First-principles data

At the v2-sregTM level, Ta substituting for Nb (11-fold site) in Nb5Si3 (Fmmm) (1 in 20) shows a DOS near EF (about ±0.4 eV) of 0.417 states/eV per atom.
According to r²SCAN+D3(BJ), a vanadium-on-molybdenum substitution (site 2 of 2) in Mo2TiS6 (Cm, #8) (substitution level 1/6) has a DOS near EF (about ±0.4 eV) of 0.347 states/eV per atom, a spin polarization near the Fermi level of 5.75 %, a total magnetization of the cell of 1.11 μB and a highest spin moment of any atom of 0.791 μB.
According to optPBE-vdW, neutral chromium on the tantalum site (site 1 of 2) in Ta3CrTi2C6 (C2/m, #12) (24-atom simulation cell) has a DOS near EF (about ±0.4 eV) of 0.385 states/eV per atom, a spin polarization near the Fermi level of 17.64 %, a total magnetization of the cell of 5.213 μB and a highest spin moment of any atom of 1.852 μB.
At the DFT (PBEsol) level, a silver-on-platinum substitution (12-fold site) in Al2CuPt2Ti (P2/m, #10) (substitution level 1/12) shows a DOS near EF (about ±0.4 eV) of 0.471 states/eV per atom.
At the DFT (PBEsol) level, a neutral Fe vacancy (site 3 of 3) in Fe5Pt2Ni (Pbam) (32-atom cell) shows a DOS near EF (about ±0.4 eV) of 1.038 states/eV per atom, a spin polarization near the Fermi level of -28.11 %, a total magnetization of the cell of 56.22 μB and a highest spin moment of any atom of 2.840 μB.
According to DFT (PBEsol), Al6NiCuNb4 (P2/m, #10) has a DOS near EF (about ±0.4 eV) of 0.518 states/eV per atom and a formation energy referenced to the R-3m phases of Nb2CuAl3 and Nb2NiAl3 of 0.821 meV per atom.
At the r2SCAN meta-GGA level, a bismuth-on-ruthenium substitution in pyrite-type RuO2 (doped with 25% bismuth) shows a DOS near EF (about ±0.4 eV) of 0.567 states/eV per atom.
According to r²SCAN+rVV10, a manganese-on-niobium substitution (12-fold site) in Nb3B2 (P4/mbm, #127) (doped with 2.78% manganese) has a DOS near EF (about ±0.4 eV) of 0.297 states/eV per atom.
According to HSEsol, In2Co (Fddd, #70) has a DOS near EF (about ±0.4 eV) of 0.466 states/eV per atom.
At the r2SCAN meta-GGA level, Fe substituting for Co in TaIrCo4 (F-43m) (1 in 16) shows a DOS near EF (about ±0.4 eV) of 0.922 states/eV per atom, a spin polarization near the Fermi level of -54.68 %, a total magnetization of the cell of 30.09 μB and a highest spin moment of any atom of 2.858 μB.
According to rMS-RPBEl, SnRh6Mg5 (Cmmm, #65) has a DOS near EF (about ±0.4 eV) of 0.445 states/eV per atom.
According to GFN1-xTB (tight binding), an aluminum-on-silicon substitution (site 5 of 8) in GeSi4C2 (Cm, #8) (substitution level 1/24) has a DOS near EF (about ±0.4 eV) of 0.230 states/eV per atom.
According to HSE06 hybrid DFT, a zinc-on-indium substitution in InRu2Y3 (P4/mmm, #123) (substitution level 1/4) has a DOS near EF (about ±0.4 eV) of 0.440 states/eV per atom.
At the r2SCAN meta-GGA level, Hf substituting for Ta in TaRuPd2 (P4/mmm) (1 in 8) shows a DOS near EF (about ±0.4 eV) of 0.658 states/eV per atom.
According to r2SCAN meta-GGA, a potassium-on-strontium substitution in AgPdSr2 (P4/mmm, #123) (substitution level 1/16) has a DOS near EF (about ±0.4 eV) of 0.427 states/eV per atom.
According to DFT (PBEsol), an iron-on-platinum substitution (site 1 of 3) in Ag3Pt5 (Cm, #8) (substitution level 1/20) has a DOS near EF (about ±0.4 eV) of 0.751 states/eV per atom, a spin polarization near the Fermi level of -4.90 %, a total magnetization of the cell of 3.596 μB and a highest spin moment of any atom of 3.202 μB.